Simulation summary

[PBE] β-Si₃N₄, point defect Ga_Si, 1 in every 12 substituted: energy of substitution = 3.49 eV
[PBEsol] TiGeO₄(010) surface [Cmmm, No. 65], t_film = 12.9 Å: ionisation energy = 7.79 eV
[PBEsol] CaSiGe [R3m, No. 160]: density of states N(E) averaged over approximately EF ± 0.4 eV = 0.255 states/eV per atom
[HSE06] Zn₆STe₅ [P4̄m2, No. 115]: calculated max. energy gap near EF = 2.036 eV, calculated ε(lowest unoccupied) − ε(highest occupied) = 2.036 eV
[r²SCAN] Ru [Fm-3m], (001) surface, 3.7 Å film: E_vac − EF = 4.73 eV [experimental value: Ru (P63/mmc): work function 5.52 eV ((001) face, macroscopic work function)]
[PBEsol] NiCoFe₂B₂(110) surface [Fmm2, No. 42], t_film = 5.4 Å: density of states N(E) averaged over approximately EF ± 0.2 eV = 0.809 states/eV per atom, electron spin polarization in an energy window around EF = -52.41 %, highest spin magnetic moment among all atomic sites = 2.885 μB
[r2SCAN+D3(BJ)] Al₂Ga₃InN₆ [P3m1, No. 156], point defect Se_N (site 5 of 6), 1 in every 18 substituted (remark: doubtful): total magnetic moment per cell = 0.118 μB, highest spin magnetic moment among all atomic sites = 0.005 μB
[r2SCAN+rVV10] Ru5Pt3 [P-6m2], Au substituting for Pt (next to 9 Pt and 3 Ru), 8.33% Au: density of states N(E) averaged over approximately EF ± 0.4 eV = 0.971 states/eV per atom
[rev-vdW-DF2] ordered MoS₀.₅Te₁.₅ [P3m1, No. 156], neutral point defect Hᵢ, 24-atom simulation cell: calculated ε(lowest unoccupied) − ε(highest occupied) = 0.000 eV
[PBEsol] Al₂RuCo [Fm3̄m, No. 225] (remark: doubtful): density of states N(E) averaged over approximately EF ± 0.4 eV = 0.496 states/eV per atom
[MACE-MPA-0 (machine-learned potential)] ordered MgTe₀.₂₅Se₀.₇₅ [P4̄3m, No. 215], point defect Cl_Se, 1 in every 12 substituted: energy of substitution = 0.14 eV
[PBE] In₂GaAlO₆ [R3, No. 146]: hole effective mass (harmonic mean over directions) = 1.800 m₀, shear modulus (VRH average) = 79.89 GPa, VRH-averaged elastic modulus E = 205.6 GPa, largest normal-mode wavenumber at the simulation cell's Brillouin-zone center = 629.5 cm-1, E_mix (ref. AlInO₃ and GaInO₃, both R3c) = 4.334 meV per atom, ν (Hill average) = 0.287